First-principles data

Q: What does rev-vdW-DF2 give for SeOCl$_2$ in P2$_1$/m (P = 1.5 GPa)?
A: The onset of strong absorption (10 per μm) is 2.931 eV, the reflectance at 589 nm is 21.48 %, the refractive index at 589 nm is 2.728, the extinction coefficient at 589 nm is 0.000, the refractive index at 193 nm is 1.563 and the extinction coefficient at 193 nm is 0.459.

Q: What does HSE06 hybrid DFT give for Li2TaBiO6 in R3 (+4.5% shear strain between [0001] and [11-20])?
A: The onset of strong absorption (10 per μm) is 3.543 eV, the reflectance at 589 nm is 15.73 %, the refractive index at 589 nm is 2.314, the extinction coefficient at 589 nm is 0.000, the refractive index at 193 nm is 2.672 and the extinction coefficient at 193 nm is 0.534.

Task: estimate the r2SCAN meta-GGA result for CsICl$_6$ in R$\bar{3}$ (biaxially strained by -4.5% in the (0001) plane, cell otherwise fixed).
Answer: onset of strong absorption (10 per μm) 2.675 eV, reflectance at 589 nm 20.72 %, refractive index at 589 nm 2.671, extinction coefficient at 589 nm 0.000, refractive index at 193 nm 0.821 and extinction coefficient at 193 nm 0.000

Task: estimate the TASK result for Pb$_2$SnZnS$_4$ in Pm.
Answer: onset of strong absorption (10 per μm) 3.199 eV, reflectance at 589 nm 19.55 %, refractive index at 589 nm 2.586, extinction coefficient at 589 nm 0.000, refractive index at 193 nm 1.902 and extinction coefficient at 193 nm 2.080